Simulation summary

* FeIr5 (space group Amm2, no. 38): r2SCAN ρλ along the worst axis 14.5 ×10⁻¹⁶ Ω m², spin polarization of the current -1 %
* Ba3Ca3As2P4 (space group P-62m): r2SCAN+rVV10 distance between nearest phosphorus atoms 2.24 Å, distance between nearest arsenic atoms 2.60 Å, distance between the nearest calcium and phosphorus atoms 2.97 Å, distance between the nearest barium and arsenic atoms 3.24 Å
* TiTaMnFe (space group F-43m, no. 216): r2SCAN Fermi-level density of states 0.23 per eV per atom
* Ti2CuBi3 (space group P-4m2, no. 115): r2SCAN elastic shear modulus 44.1 GPa, Young's modulus E 113 GPa, negative ratio of transverse to axial strain 0.28, crystallographic density Dx 10 g cm⁻³, K 84.8 GPa, A^U 0.46
* beta-HgCrO4: r2SCAN elastic shear modulus 7.4 GPa, Young's modulus E 21.1 GPa, negative ratio of transverse to axial strain 0.43, crystallographic density Dx 5.84 g cm⁻³, K 43.9 GPa, A^U 13 [experiment: HgCrO4 (monoclinic): density 6.06 g/cm³ (298 K)]
* Ca3Ta2O8 (space group C2/c, no. 15): r2SCAN shifted to the HSE06 gap refractive index n (λ → ∞) 1.89, high-frequency relative permittivity 3.57, index of refraction n for 589 nm light 1.92, Δn(λ → ∞) 0.051, 589 nm birefringence 0.056, Abbe number 41
* Au2Zn2Ga (space group Pmmn, no. 59): r2SCAN N(EF) including spin-orbit coupling 0.30 per eV per atom
* SrYMgIn (space group F-43m, no. 216): r2SCAN imaginary part of the interband dielectric function at 0.5 eV 27, imaginary part of the interband dielectric function at 0.75 eV 68, imaginary part of the interband dielectric function at 1 eV 20, imaginary part of the interband dielectric function at 1.25 eV 19, imaginary part of the interband dielectric function at 1.5 eV 21, imaginary part of the interband dielectric function at 2 eV 18
* C26H26Br2CuN6O2S2 (space group P-1, no. 2): r2SCAN+rVV10 formation energy -0.1 eV/atom
* HgBiSb (space group P21/m, no. 11): r2SCAN+rVV10 real part of the dielectric function at 633 nm 23, ε″(633 nm) 20
* ScZrMo4 (space group F-43m): r2SCAN distance between nearest molybdenum atoms 2.68 Å, distance between the nearest scandium and molybdenum atoms 3.14 Å, distance between the nearest zirconium and molybdenum atoms 3.14 Å
* C18H24K2O8S2 (space group P-1): r2SCAN+rVV10 shifted to the HSE06 gap direct absorption onset at α = 1 μm⁻¹ 5.16 eV, calculated absorption threshold measured from the band-gap energy 0.03 eV, direct absorption onset at α = 10 μm⁻¹ 5.16 eV, direct contribution to the absorption coefficient at 589 nm 0.00 per μm, limiting efficiency of a 0.5-micrometre-thick solar cell based on the direct absorption spectrum 0.0 %
* Bi(SO4)F (space group C2/m): r2SCAN electron density-of-states effective mass 1.3 m₀, conduction band effective density of states Nc at 300 K 3.8e+19 cm^-3, energy offset of the second conduction band from the first 0.48 eV, effective mass of holes 1.9 m₀, hole density-of-states effective mass 5.4 m₀, effective density of states in the valence band at 300 K 3.2e+20 cm^-3
* VO(OH) (space group Pnma, no. 62): r2SCAN+U magnetization 0.66 T
* MgMoO4 (space group Cmcm, no. 63): r2SCAN electron effective mass along a 4.9 m₀, electron effective mass along b 5.4 m₀, me*[001] 11 m₀
* MgMnGa4Se8 (space group C2): r2SCAN+rVV10 B/G ratio 1.89, longitudinal speed of sound 3.85 km/s, shear-wave speed cs 2.15 km/s, average sound velocity 2.39 km/s, Debye characteristic temperature 244 K, theoretical minimum κL 0.53 W/m·K
* HfAgZn11 (space group C2/m, no. 12): r2SCAN unscreened Drude ħω_p 5.24 eV, smallest principal value of unscreened ħω_p 4.44 eV, ħω of the lowest plasmon 12.56 eV, αs (opaque sample) 35 %, visible transmittance T_vis at a film thickness of 10 nm 16 %, spectral extent of optical hyperbolicity 0.00 eV
* BF3 (space group P21/c, no. 14): r2SCAN with spin–orbit coupling spin-orbit-induced spin splitting in the valence band 0.00 meV, valence-band spin-splitting strength αv 0.00 eV Å, spin splitting of the conduction band 0.00 meV, CB spin-splitting coefficient α 0.00 eV Å
* δ-Cr: r2SCAN average volume of chromium atoms by Bader partitioning 11.5 Å^3
* HfTaFe2 (space group Fm-3m, no. 225): r2SCAN bandgap calculated with spin–orbit coupling (SOC) 0.00 eV
* Th4Ge3N2 (space group C2/m, no. 12): r2SCAN ρλ along the worst axis 357 ×10⁻¹⁶ Ω m²
* YTaGe (space group I4/mmm, no. 139): r2SCAN elastic shear modulus 57.4 GPa, Young's modulus E 146 GPa, negative ratio of transverse to axial strain 0.27, crystallographic density Dx 8.98 g cm⁻³, K 107 GPa, A^U 2.9
* Li2Sr4Al2Ta2ON8 (space group P21/c, no. 14): r2SCAN stiffness coefficient c11 196 GPa, stiffness coefficient c12 72.5 GPa, stiffness coefficient c13 39.4 GPa, stiffness coefficient c22 175 GPa, stiffness coefficient c23 60.7 GPa, stiffness coefficient c33 128 GPa
* Sr2Pd4Ge3Sb (space group P-4m2): r2SCAN electric field gradient Vzz at Sr 1.15 ×10²¹ V/m², electric field gradient asymmetry η at the strontium nucleus 0.46, magnitude of CQ(Sr) 8.45 MHz, highest-frequency Sr NQR line 1.38 MHz, electric field gradient Vzz at Sb -19.2 ×10²¹ V/m², electric field gradient asymmetry η at the antimony nucleus 0.00